* LaCo2B2 (I4/mmm): r²SCAN theoretical density 7.01 g/cm^3, formation energy ΔEcp relative to the most competing phases -56 meV/atom, cohesive energy of the solid 5.59 eV atom⁻¹, N(EF) 0.40 per eV per atom
* BaMoS4 (I41/a, no. 88): vdW-DF3-opt2 computed band gap Eg 1.00 eV
* Cd7P2O4S6F4 (P-4, no. 81): r2SCAN+rVV10 theoretical density 4.33 g/cm^3, formation energy ΔEcp relative to the most competing phases 28 meV/atom, cohesive energy of the solid 3.73 eV atom⁻¹
* Ta3PbC2S2 (P63/mmc): r²SCAN theoretical density 10.90 g/cm^3, formation energy ΔEcp relative to the most competing phases 36 meV/atom, cohesive energy of the solid 6.79 eV atom⁻¹, N(EF) 0.28 per eV per atom
* CaIr2Si2 (P4/nmm, no. 129): r²SCAN E_form -0.97 eV atom⁻¹
* Ni6Ag3Cd2In13 (Amm2, no. 38): r²SCAN E_form -0.14 eV atom⁻¹
* NaSr4GdYAl(BO3)6 (P1): r²SCAN bulk modulus B0 92 GPa
* Bi6SeO12(21-34) surface (R-3, no. 148): r²SCAN surface energy σ 0.37 J m-2
* RaSiSe3 (Pnma, no. 62): r²SCAN E_form -1.28 eV atom⁻¹
* AgCdIn2V3O12 (C2/c, no. 15): r²SCAN shear modulus μ 28 GPa, tensile modulus 76 GPa
* KZnN (I4/mmm, no. 139): r2SCAN+rVV10 E_form -0.10 eV atom⁻¹
* Ca4ScIr2ICl (I4/mcm): r²SCAN E_form -1.04 eV atom⁻¹
* Mo3GaSi5 (P2, no. 3): r²SCAN bulk modulus B0 211 GPa
* CsZr2V3O12 (P213, no. 198): r²SCAN shear modulus μ 37 GPa, tensile modulus 93 GPa
* GdBi7MnGe7Te20 (Cm): HSE computed band gap Eg 1.21 eV
* KIn9As8Te2 (I-4m2): r2SCAN+rVV10 E_form -0.45 eV atom⁻¹